Calculated properties

With PBEsol, we obtain for triclinic PbBiVO5 [#2] (-0.5% uniaxial strain parallel to [001]) (remark: without LO-TO splitting) a top optical phonon of 853 cm⁻¹.

With r²SCAN, we obtain for BaCaF4 [Cmc21] (remark: without LO-TO splitting) a top optical phonon of 437 cm⁻¹.

Calculations on rhombohedral BaAlGaB2O7 [#146] (+2.4% uniaxial strain parallel to [11-20]) with r²SCAN (remark: without LO-TO splitting) yield a top optical phonon of 1298 cm⁻¹.

Calculations on orthorhombic ordered Ba0.75Ca0.25Te [#65] with r²SCAN (remark: without LO-TO splitting) yield a top optical phonon of 153 cm⁻¹.